At the RPBE-D3//r²SCAN+rVV10 level, clean GaAs(110) with adsorbed ClF3 (coverage 0.74 per nm², reacted: split into Cl (on As), F (on As) and 2 × F (on Ga), 3 Cl-F bonds opened) (remark: the same calculation in r2SCAN+rVV10 missed its lab check) shows an adsorption energy with surface reaction, referenced to the gas-phase molecule (exothermic negative) of -7.93 eV.
At the RPBE//rev-vdW-DF2 level, the decomposition of chemisorbed or physisorbed SiClI to surface-bound SiCl and I on Si/Ti-terminated Ti5Si3(0001) (remark: the program warned about an electronic state; further bonds break past the saddle) shows a barrier height from the adsorbed reactant to the transition state of 1.06 eV.
At the r2SCAN level, diffusion of the interstitial O along the coincidence interface of RuAl(110) with Ta-terminated WC-type TaN(0001) (matched at 6:10 surface cells, rotated by 24.7°, TaN strained by 1.6% and -0.5%) (remark: this method missed its lab check; an idealized interface) shows an energy of the defect at the boundary minus that of the same defect in bulk RuAl of -1.70 eV.
According to RPBE on r²SCAN geometries, Ta on W's site in W2C (P-31m) (remark: not checked against measurements) has a defect formation energy of dissolved Ta, chemical potentials fixed by bulk Ta and bulk W of -1.04 eV.
At the LAK ΔSCF on r²SCAN geometries level, the O atom (of those within 4 Å) whose 1s level changes most at an O vacancy (charge 0) in a-GaZnO (Ga:Zn = 1:5) (remark: not checked against measurements; a learned potential made the glass; some sites include a lasting rearrangement of the glass) shows an average O 1s binding energy shift of the 3 O atoms coordinated by 3 Zn, with respect to the O average in the defect-free film of -0.65 eV and an average O 1s binding energy shift of the 9 O atoms coordinated by 4 Zn, with respect to the O average in the defect-free film of -0.21 eV.
At the r2SCAN level, a free-standing 1.1 nm thick (100) film of CoSi (P213) (20 atomic layers, both faces Co/Si-terminated and cut 0.87 Å above the next Co/Si layer, with 5.2 N atoms/nm² adsorbed in an ordered layer on the top face, 300 K, current along the more conductive in-plane <100> axis) (remark: not checked against measurements; magnetic here, unlike the bulk, perhaps spuriously; functionals differ widely on its moments; the adsorbed layer is unstable against desorbing as molecules) shows a Sharvin conductance per unit width with E_F shifted by -0.2 eV of 3.26 G₀/nm, a Sharvin conductance per unit width with E_F shifted by -0.1 eV of 2.57 G₀/nm, a Sharvin conductance per unit width with E_F shifted by +0.1 eV of 3.40 G₀/nm and a Sharvin conductance per unit width with E_F shifted by +0.2 eV of 3.11 G₀/nm.
At the r2SCAN level, an O atom (bonded to 3 In; 2.80 Å from the defect) at an O vacancy holding two H (charge 0; as two H on metals; the missing O was bonded to 2 Ga and 1 Zn; nearest metals Ga at 1.6 Å, Ga at 2.1 Å, Zn at 2.1 Å, Ga at 3.2 Å and In at 3.5 Å) in amorphous In-Ga-Zn-O (In:Ga:Zn = 10:1:1) (remark: such values missed their lab check; a learned potential made the glass; includes a lasting rearrangement of the glass) shows an electric quadrupole coupling constant C_Q of the O-17 nucleus of 2.72 MHz and an electric field gradient asymmetry parameter of 0.51.
According to r²SCAN+rVV10, the reaction O-H* + O-As(NMe2)2* → (O)2As(NMe2)* + HNMe2 (later ligand exchange; following O-H* + As(NMe2)3 → O-As(NMe2)2* + HNMe2; the grafted As is bonded to one O of the surface) on a-SiO2 surface with an areal OH density of 4.1 × 10¹⁴ cm⁻² (1.45 nm² cell) (remark: one patch of a glass that a learned potential made) has a highest occupied orbital energy E_HOMO of the unreacted slab (vacuum level at zero) of -5.90 eV, a vacuum-aligned lowest empty level of the slab before the surface reaction of -1.44 eV, a post-reaction HOMO level of the slab relative to E_vac (any gaseous by-product removed) of -6.00 eV and a vacuum-aligned lowest empty level of the slab after reaction and purge of any gaseous product of -1.66 eV.
According to ωB97M-V//ωB97X-D3(BJ), the gas-phase dissociative ionization e⁻ + YCl3(py) → YCl2(py)⁺ (rearranged) + Cl + 2 e⁻ (py: pyridine) (remark: not checked against measurements) has a thermochemical threshold at 0 K of 10.86 eV.
According to RPBE//r²SCAN+rVV10, the reaction HCl(g) → HCl(surface, split or whole) on initially adsorbate-free 4H-SiC(11-20) bearing 14.9 adsorbed HCl per nm² (1.07 nm² cell) (remark: r2SCAN+rVV10 missed its lab check on metals; a rebuilt layer, which a real surface needn't reach) has a cumulative average reaction energy up to this coverage, starting from zero of -1.36 eV and an average ΔE of reaction over the coverage range from 11.2 per nm² to the present coverage of 0.04 eV.
According to HSE06, Ir on Zn's site in MgZn3Se4 (P-43m) (an ordered alloy) has a zero-phonon line for electron capture in charge state +1 of 1.81 eV, a lattice relaxation energy for electron capture by the +1 charge state of 0.42 eV, a mean phonon energy ħω for electron capture at q = +1 of 24 meV, a lower bound on the HR factor for electron capture at charge +1 of 17.6, a classical activation energy for non-radiative electron capture by a centre of charge +1 of 1.16 eV and a luminescence band maximum for radiative capture of an electron by the defect with charge +1 of 1.40 eV.
According to optB86b-vdW on r²SCAN geometries, dissolved Ti in RhSi (Pnma) (rich limits set by the pure elements or spontaneous vacancies, ignoring other compounds) (remark: not checked against measurements) has an activation energy for interstitial diffusion at equilibrium under Rh-rich conditions, referenced to the most stable site of 3.51 eV and an activation energy for interstitial diffusion at equilibrium under Si-rich conditions, referenced to the most stable site of 3.52 eV.
At the HSE06 level, interstitial H near the interface of HfSiO4 on Si(001) (3.7 Å into the Si from interface 1, the upper (001) face of Si against HfSiO4, bonded to 2 Si at charge +1, bonded to 1 Si at charge -1) (remark: one site in one model; its depth differs with its charge) shows a net spin moment, q = +1 of 0.00 μ_B, a length of the shortest bond formed by the H atom, with Si, charge state +1 of 1.604 Å and an atomic charge of H in the intrinsic atomic orbital basis, charge state +1 of -0.12 e.
At the level of a mean-field microkinetic model on RPBE//rev-vdW-DF2 (worse than guessing on published processes), two-step thermal ALD of NiSi (Ni(Me-amd)2 pulse, then SiH2I2 pulse) on Ni/Si-terminated NiSi(010) in the b < a < c axis setting (doses: 10 Pa for 2 s then 100 Pa for 10 s, with 5 s purges, Me-amd: N,N'-dimethylacetamidinate) (remark: this model missed its lab check; may include a sideways shift of the top layer, which this method favours; growth from the precursor alone may be false; the precursor already loosens a ligand as it lands; the model has no sink for the precursor's carbon, so any that stays limits growth; some by-products' volatility is assumed; saturation is unsure, as dense layers rebuild the surface; unlimited, CVD-like growth from an endless supply of gas, off the film's composition, with solid C favoured; not yet steady) shows a net growth per cycle (GPC) of Ni at 200 °C of 0.69 atoms/nm², a net growth per cycle (GPC) of Si at 200 °C of 0.38 atoms/nm², a net growth per cycle (GPC) of Ni at 300 °C of 110 atoms/nm² and a net growth per cycle (GPC) of Si at 300 °C of 0.026 atoms/nm².
According to rev-vdW-DF2, Ru(chd) adsorbed on Ru(10-15) precovered with 11.8 O per nm² (1.35 nm² cell, chd: 1,3-cyclohexadiene) (remark: the layer rearranges into a higher form than its reference, and a lower one may exist; the search may have missed a lower arrangement of the layer) has a d_min(Ru_ads-Ru_surf) of 2.57 Å, a maximum Ru-C bond length within the adsorbate of 2.28 Å and a maximum C-C bond length within the adsorbate of 1.54 Å.
At the PBEsol on HSE06 geometries level, C on O's site next to S on O's site in beta-Ga2O3 (C2/m) (charge +1, spin 1/2, on the O site with 3 Ga at a mean 1.91 Å and the O site with 3 Ga at a mean 1.91 Å, about C1 symmetry, nucleus: Ga with 5 O at 1.92 to 2.02 Å, 2.64 Å from the atom with the most spin) (remark: this charge is never the stable one) shows a ⁶⁹Ga quadrupole coupling constant of 30.8 MHz and a N↑ − N↓ in the atom's Voronoi cell of 0.030 electrons.
According to TASK on r²SCAN geometries, B-doped 3C-SiC (F-43m, 7.6×10²⁰ cm⁻³, 1.56% of Si sites substituted) (periodic array of neutral dopants, at the undoped r2SCAN lattice, no spin-orbit coupling) (remark: not checked against measurements) has a doping-induced valence band edge shift (aligned at the host cores) of 0.104 eV, a Bloch spectral weight of the VB edge of 94 %, a projection of the VBM state onto B of 1.1 %, a CBM shift upon doping, with host-core alignment of 0.067 eV, a CBM spectral weight of 100 % and a fraction of the conduction band edge state on boron of 0.2 %.
According to harmonic transition-state theory on optB88-vdW//rev-vdW-DF2, the reaction Al(CH3CH(CH2)CH3)(dmap)* → Al(CH3CH(CH2)CH3)* + dmap* on Al/Cu-terminated η2-CuAl(001) (axes b < c < a) (dmap: 1-dimethylamino-2-propoxide) (remark: the same calculation in rev-vdW-DF2 missed its lab check on barriers; DFT didn't follow the whole path) has a log10(k_f/s⁻¹) at 200 °C of -1.8, a log10(k_f/s⁻¹) at 300 °C of 0.8, a log10(k_f/s⁻¹) at 400 °C of 2.6 and a log10 of the reverse rate coefficient in s⁻¹ per surface site at 300 °C, for unit coverages of the reacting species of 4.1.
According to rev-vdW-DF2//r²SCAN+rVV10, the reaction O-H* + Al2Me6 → O-Al2Me5* + CH4 (first ligand exchange) on hydroxylated α-Al2O3(0001) surface with 15.3 nm⁻² of bridging OH (1.37 nm² cell) (remark: r2SCAN+rVV10 missed its lab check on barriers; a lower path may exist) has an activation energy from the adsorbed state of 0.80 eV, a ΔE‡ relative to separated reactants of -0.20 eV, a transition-state energy relative to the adsorbed products of 2.16 eV and an overall energy barrier including desorption (largest rise from any state to a subsequent one) of 0.80 eV.
At the DD-r²SCAN level, a complex of hafnium-site yttrium and hafnium-site niobium in monoclinic HfO2 (No. 14) (in its lowest form at each charge) (remark: not checked against measurements) shows an Ω_rel for q = -1 with E_F at the valence-band maximum of 6.4 Å³ and a charge-state -1 relaxation volume, Fermi level pinned to the conduction band edge of 5.1 Å³.
At the harmonic transition-state theory on rev-vdW-DF2 level, the reaction CCHCHC* → CHCHC* + C* on Al-terminated Ni2Al3(10-11) (remark: this method missed its lab check on barriers) shows a log10(k_f/s⁻¹) at 200 °C of -2.2, a log10(k_f/s⁻¹) at 300 °C of 0.4, a log10(k_f/s⁻¹) at 400 °C of 2.3 and a log10 of the reverse rate coefficient in s⁻¹ per surface site at 300 °C, for unit coverages of the reacting species of -3.1.
At the r²SCAN+rVV10 level, the band of the S-H stretch of weakly hydrogen-bonded SH2 bonded to Zn (the lower in wavenumber of 2 such; one mode per cell) at the reacting site before the step S-H* + MoO2Cl2 → S-MoO2Cl* + HCl on zinc-blende ZnS(110) with 1 ML of H2S (one per surface Zn), one-third dissociated into SH and H (1.2 nm² cell) shows an average bond length for the stretching mode of 1.368 Å, an axial component of the bond's Cartesian interatomic force constant of 20.2 eV/Å² and a length of the H···S hydrogen bond of 2.44 Å.
At the HISS level, tin-site platinum in rutile SnO2 (No. 136) (net spin 1 μB at charge +1 and 0 μB at charge 0) (remark: such barriers missed their lab check, and real ones can be far lower) shows a height of the crossing point above the initial-state minimum in the configuration coordinate diagram, electron capture at q = +1 of 1.18 eV, a non-radiative electron-capture barrier by Marcus theory, starting from charge state +1 of 1.43 eV, an E_b,p (classical, CC diagram, q = 0 before capture) of 0.04 eV and a non-radiative hole-capture barrier by Marcus theory, starting from charge state 0 of 0.03 eV.
At the HSE06 on r²SCAN geometries level, a Zn atom (bonded to 4 O at 1.92 to 2.01 Å) in a-InZnO (In:Zn = 1:5) (defect-free, quenched sample 3) (remark: such values missed their lab check; a learned potential made the glass; the sign means little, as η is near 1) shows a zinc-67 quadrupolar coupling C_Q of -15.2 MHz.